Compound; Case; Method; Remark; A_iso(⁷⁵As) [MHz]; ⁷⁵As anisotropic HFCC (A∥ − A_iso)/2 [MHz]
GaAs; pair made of a Ga-on-As antisite defect and S replacing As (GaAs–SAs), charge +1, spin 1, about Cs symmetry, nucleus: As with 4 Ga at 2.45 to 2.47 Å, 4.02 Å from the atom with the most spin, mean of 2 alike; hybrid DFT (HSE06); "the ground state is unsure; the isotropic part lacks core polarization; in a test radical the isotropic part was over 25% off the all-electron value"; 18.6; 11.8